Computed values

Q: What does DFT (PBEsol) give for SnSb (100) (space group I-4m2) (slab thickness = 6.0 Å)?
A: The nearest-neighbor distance averaged over all atoms is 3.054 Å, the film thickness (nucleus to nucleus) is 3.357 Å and the minimum distance between any two atoms is 3.054 Å.

Q: What does DFT (PBEsol) give for δ-ZnCl2 (100) (slab thickness = 6.4 Å)?
A: The nearest-neighbor distance averaged over all atoms is 2.243 Å, the film thickness (nucleus to nucleus) is 3.917 Å and the minimum distance between any two atoms is 2.228 Å.

Q: What does DFT (PBEsol) give for Si2CGe (11-20) (space group R3m) (slab thickness = 3.5 Å)?
A: The nearest-neighbor distance averaged over all atoms is 1.937 Å, the film thickness (nucleus to nucleus) is 2.730 Å and the minimum distance between any two atoms is 1.813 Å.

Q: What does rev-vdW-DF2 give for a free-standing 2D crystal of alpha-GeS (2L)?
A: The nearest-neighbor distance averaged over all atoms is 2.434 Å, the thickness excluding van der Waals radii is 7.905 Å and the average spacing between adjacent layers is 5.290 Å.

Q: What does DFT (PBEsol) give for the (010) surface of TaNbO5 (space group P21/m) (5.7 Å film)?
A: The nearest-neighbor distance averaged over all atoms is 1.864 Å, the film thickness (nucleus to nucleus) is 5.158 Å and the minimum distance between any two atoms is 1.800 Å.

Task: estimate the DFT (PBEsol) result for the (001) surface of MoPt2 (space group Immm) (16.5 Å film).
Answer: nearest-neighbor distance averaged over all atoms 2.696 Å, film thickness (nucleus to nucleus) 14.96 Å and minimum distance between any two atoms 2.667 Å

Q: What does DFT (PBE) give for ZrTi2N3 (10-10) (space group P-3m1) (slab thickness = 8.0 Å)?
A: The nearest-neighbor distance averaged over all atoms is 2.035 Å, the film thickness (nucleus to nucleus) is 6.835 Å and the minimum distance between any two atoms is 1.942 Å.

Task: estimate the rev-vdW-DF2 result for a free-standing 2D crystal of PtSeTe (space group P3m1) (2L).
Answer: nearest-neighbor distance averaged over all atoms 2.612 Å, thickness excluding van der Waals radii 7.846 Å and average spacing between adjacent layers 5.126 Å

Q: What does DFT (PBEsol) give for KBiS2 (110) (space group P4/mmm) (slab thickness = 11.8 Å)?
A: The nearest-neighbor distance averaged over all atoms is 2.735 Å, the film thickness (nucleus to nucleus) is 10.06 Å and the minimum distance between any two atoms is 2.576 Å.

Q: What does DFT (PBE) give for SnBi (100) (space group I-4m2) (slab thickness = 15.5 Å)?
A: The nearest-neighbor distance averaged over all atoms is 3.165 Å, the film thickness (nucleus to nucleus) is 12.93 Å and the minimum distance between any two atoms is 3.151 Å.

Task: estimate the r2SCAN meta-GGA result for zinc-blende AlN (110) (slab thickness = 6.2 Å).
Answer: nearest-neighbor distance averaged over all atoms 1.817 Å, film thickness (nucleus to nucleus) 4.593 Å and minimum distance between any two atoms 1.780 Å

Q: What does DFT (PBEsol) give for the (10-10) surface of LiTlGe (space group P63mc) (15.6 Å film)?
A: The nearest-neighbor distance averaged over all atoms is 2.742 Å, the film thickness (nucleus to nucleus) is 13.73 Å and the minimum distance between any two atoms is 2.517 Å.

Task: estimate the DFT (PBE) result for RuCuAl4 (11-20) (space group R-3m) (slab thickness = 4.1 Å).
Answer: nearest-neighbor distance averaged over all atoms 2.463 Å, film thickness (nucleus to nucleus) 2.182 Å and minimum distance between any two atoms 2.422 Å

Q: What does DFT (PBEsol) give for alpha-NaVO3 (001) (slab thickness = 11.1 Å)?
A: The nearest-neighbor distance averaged over all atoms is 1.807 Å, the film thickness (nucleus to nucleus) is 9.926 Å and the minimum distance between any two atoms is 1.620 Å.

Task: estimate the PBE+D3(BJ) result for a sheet of V2O2ClBr (space group Pmm2) (2 layers).
Answer: nearest-neighbor distance averaged over all atoms 2.108 Å, thickness excluding van der Waals radii 13.45 Å and average spacing between adjacent layers 8.118 Å

Task: estimate the DFT (PBE) result for a film with its surfaces parallel to the (110) planes of GaSb (≈13 Å thick, Sb → As substitution at the outermost Sb sites).
Answer: nearest-neighbor distance averaged over all atoms 2.604 Å, thickness excluding van der Waals radii 11.03 Å and nearest-neighbour distance from a substitution site to the rest of the slab 2.502 Å

Task: estimate the DFT (PBEsol) result for the (11-20) surface of TiS (space group P-6m2) (9.7 Å film).
Answer: nearest-neighbor distance averaged over all atoms 2.417 Å, film thickness (nucleus to nucleus) 8.398 Å and minimum distance between any two atoms 2.385 Å

Q: What does DFT (PBE) give for the (100) surface of NbMnGe4 (space group C2/m) (16.8 Å film)?
A: The nearest-neighbor distance averaged over all atoms is 2.645 Å, the film thickness (nucleus to nucleus) is 15.28 Å and the minimum distance between any two atoms is 2.551 Å.

Task: estimate the DFT (PBEsol) result for a film with its surfaces parallel to the (001) planes of Mn2Fe3 (film thickness ~13 Å, {310}-oriented with respect to the parent cubic axes, Co in place of the outermost Mn).
Answer: nearest-neighbor distance averaged over all atoms 2.370 Å, thickness excluding van der Waals radii 12.18 Å and nearest-neighbour distance from a substitution site to the rest of the slab 2.319 Å

Task: estimate the DFT (PBE) result for TiCuSb (11-20) (space group P63/mmc) (slab thickness = 9.0 Å).
Answer: nearest-neighbor distance averaged over all atoms 2.677 Å, film thickness (nucleus to nucleus) 7.346 Å and minimum distance between any two atoms 2.528 Å

Q: What does DFT (PBE) give for ScCuTe2 (11-20) (space group P3m1) (slab thickness = 4.2 Å)?
A: The nearest-neighbor distance averaged over all atoms is 2.633 Å, the film thickness (nucleus to nucleus) is 2.731 Å and the minimum distance between any two atoms is 2.566 Å.

Task: estimate the DFT (PBEsol) result for a film with its surfaces parallel to the (100) planes of MgZn2Te3 (film thickness ~11 Å, {110}-oriented with respect to the parent cubic axes, O in place of the outermost Te).
Answer: nearest-neighbor distance averaged over all atoms 2.187 Å, thickness excluding van der Waals radii 6.881 Å and nearest-neighbour distance from a substitution site to the rest of the slab 1.832 Å

Q: What does DFT (PBE) give for Ni3Ga4 (001) (space group C2/m) (slab thickness = 4.6 Å)?
A: The nearest-neighbor distance averaged over all atoms is 2.398 Å, the film thickness (nucleus to nucleus) is 3.131 Å and the minimum distance between any two atoms is 2.370 Å.

Task: estimate the DFT (PBE) result for the (100) surface of Li2Mg (space group Cmcm) (9.8 Å film).
Answer: nearest-neighbor distance averaged over all atoms 2.859 Å, film thickness (nucleus to nucleus) 7.354 Å and minimum distance between any two atoms 2.792 Å

Q: What does DFT (PBEsol) give for YScIn2N4 (010) (space group C2/m) (slab thickness = 6.7 Å)?
A: The nearest-neighbor distance averaged over all atoms is 2.152 Å, the film thickness (nucleus to nucleus) is 5.274 Å and the minimum distance between any two atoms is 2.079 Å.

Q: What does DFT (PBE) give for TaTiSi2 (100) (space group Cmmm) (slab thickness = 5.4 Å)?
A: The nearest-neighbor distance averaged over all atoms is 2.598 Å, the film thickness (nucleus to nucleus) is 3.708 Å and the minimum distance between any two atoms is 2.539 Å.

Q: What does DFT (PBE) give for the (111) surface of CaF2 (space group Fm-3m) (9.6 Å film)?
A: The nearest-neighbor distance averaged over all atoms is 2.381 Å, the film thickness (nucleus to nucleus) is 7.990 Å and the minimum distance between any two atoms is 2.376 Å.

Task: estimate the DFT (PBEsol) result for ZrGa2-type TiAl2 (100) (slab thickness = 3.9 Å).
Answer: nearest-neighbor distance averaged over all atoms 2.753 Å, film thickness (nucleus to nucleus) 2.134 Å and minimum distance between any two atoms 2.715 Å

Task: estimate the DFT (PBEsol) result for BaZrS3 (11-20) (space group P3m1) (slab thickness = 4.5 Å).
Answer: nearest-neighbor distance averaged over all atoms 2.492 Å, film thickness (nucleus to nucleus) 4.744 Å and minimum distance between any two atoms 2.305 Å

Q: What does DFT (PBE) give for NaFeAs (100) (space group P4/nmm) (slab thickness = 7.9 Å)?
A: The nearest-neighbor distance averaged over all atoms is 2.524 Å, the film thickness (nucleus to nucleus) is 6.785 Å and the minimum distance between any two atoms is 2.311 Å.

Q: What does PBE+D3(BJ) give for a free-standing 2D crystal of Ni2STe (space group R3m) (4L)?
A: The nearest-neighbor distance averaged over all atoms is 2.318 Å, the thickness excluding van der Waals radii is 21.34 Å and the average spacing between adjacent layers is 5.998 Å.

Q: What does DFT (PBE) give for the (010) surface of orthorhombic MgGeN2 (space group Pna21) (10.0 Å film)?
A: The nearest-neighbor distance averaged over all atoms is 1.892 Å, the film thickness (nucleus to nucleus) is 8.618 Å and the minimum distance between any two atoms is 1.758 Å.